Simulation summary

| Compound | Space group | Case | Functional | Remark | Result |
|---|---|---|---|---|---|
| wurtzite AlN | P63mc | Sc on Al's site next to interstitial H, charge 0, spin 1/2, about Cs symmetry, nucleus: N with 3 Al at 1.86 to 1.87 Å and 1 Sc at 2.05 Å, 2.44 Å from the atom with the most spin, mean of 2 alike | PBEsol on HSE06 geometries | this charge is never the stable one | ¹⁴N isotropic hyperfine coupling constant 2.86 MHz; ¹⁴N anisotropic hyperfine constant b (A∥ = a + 2b) 2.17 MHz; ¹⁴N quadrupole coupling constant e²qQ/h -0.87 MHz; net unpaired spin inside the atomic Voronoi polyhedron 0.039 electrons |
| wurtzite GaN | - | Fe–Ge complex (FeGa–GeGa), charge +1, spin 5/2, about Cs symmetry, nucleus: N with 1 Ge at 1.88 Å, 2 Ga at 1.98 Å and 1 Fe at 2.01 Å, 2.01 Å from the atom with the most spin | HSE06 | - | ¹⁴N isotropic hyperfine coupling constant 4.78 MHz; ¹⁴N anisotropic hyperfine constant b (A∥ = a + 2b) 1.00 MHz; ¹⁴N quadrupole coupling constant e²qQ/h 1.48 MHz; asymmetry parameter of the electric-field-gradient (EFG) tensor 0.69; net unpaired spin inside the atomic Voronoi polyhedron 0.134 electrons; N_s↑ − N_s↓ in the atom's PAW sphere 0.009 electrons |
| h-BN | No. 194 | B–Si complex (BN–SiB), at the measured lattice, charge 0, spin 1/2, about Cs symmetry, nucleus: N with 2 B at 1.43 to 1.45 Å and 1 Si at 1.66 Å, 3.01 Å from the atom with the most spin, mean of 2 alike | r²SCAN on HSE06 geometries | in a test radical the isotropic part was over 25% off the all-electron value | ¹⁴N isotropic hyperfine coupling constant 1.04 MHz; ¹⁴N anisotropic hyperfine constant b (A∥ = a + 2b) 0.87 MHz |